{"compound": "Nb3W4", "space_group": "R-3m", "system": "neutral antisite W on the Nb sublattice (W_Nb) (next to 4 Nb and 4 W), 28-atom cell", "method": "r²SCAN", "mean outward relaxation of the nearest neighbours around the defect [Å]": -0.016, "largest displacement of a host atom [Å]": 0.021}
{"compound": "RhPdNi2Ge2", "space_group": "P4mm", "system": "neutral Pd-on-Ge antisite (next to 4 Ni, 4 Pd and 1 Rh), 24-atom cell, from the pure elements", "method": "HSE06", "remark": "doubtful: it includes the strain energy of another functional's geometry", "defect formation enthalpy ΔH_f [eV]": 3.6}